Simulation summary

| Crystal | Method | Remark | Thermochemical threshold energy at 0 K [eV] |
|---|---|---|---|
| gas-phase dissociative ionization e⁻ + FeCpCl(CO) → FeCl(CO)⁺ + Cp + 2 e⁻ | PBE0-D3(BJ)//ωB97X-D3(BJ) | not checked against measurements; a ground state's spin is unsure | 10.58 |
| gas-phase electron–MnH2 collision process yielding the MnH⁺ fragment ion, a neutral H atom and 2 free electrons | r²SCAN-D4//ωB97X-D3(BJ) | not checked against measurements | 10.00 |
| gas-phase dissociative electron attachment e⁻ + SnCl2(OMe) → SnCl2 + OCH3⁻ | PBE0-D3(BJ)//ωB97X-D3(BJ) | not checked against measurements | -0.15 |
| the gas-phase dissociative ionization e⁻ + SiH2(OH2) → SiH(OH2) + H⁺ + 2 e⁻ | ωB97M-V//ωB97X-D3(BJ) | not checked against measurements | 16.79 |
| the gas-phase dissociative ionization e⁻ + B(vinyl)Cl2 → B(vinyl)Cl⁺ + Cl + 2 e⁻ | B2GP-PLYP-D3(BJ)//ωB97X-D3(BJ) | not checked against measurements | 11.76 |
| process GeH2(OH)(g) + e⁻ → GeH(OH)(g) + H⁺(g) + 2e⁻ | B2GP-PLYP-D3(BJ)//ωB97X-D3(BJ) | not checked against measurements | 15.33 |
| gas-phase ion-pair formation e⁻ + HfF4(PMe3) → HfF3(PMe3)⁺ + F⁻ + e⁻ | PBE0-D3(BJ)//ωB97X-D3(BJ) | not checked against measurements | 8.81 |
| gas-phase dissociative electron attachment e⁻ + SnMe(CF3) → Sn(CF3) + CH3⁻ | B2GP-PLYP-D3(BJ)//ωB97X-D3(BJ) | not checked against measurements | 2.42 |